First-principles data

compound	space group	case	method	remark	result
aqueous oxidation of the Ge-Ge bond of GeH3-GeH3 (a cluster model of germanium) by HO2⁻	-	single-step oxidation in 1 M etchant, 3 extra water molecules treated explicitly	ωB97M-V/C-PCM//B3LYP-D4	this method missed its lab check	free energy of the pre-reaction complex with respect to the isolated reactants at 25 °C 28.6 kJ mol⁻¹; relative Gibbs energy of the post-reaction complex (25 °C, separated reactants as zero) -325.3 kJ mol⁻¹
BiReO4	Cmcm	r2SCAN structure, axes a < c < b	HSE06 hybrid DFT	-	ballistic-limit conductance per cross-sectional area, current crossing the (111) plane 0.438 ×10¹⁵ S/m²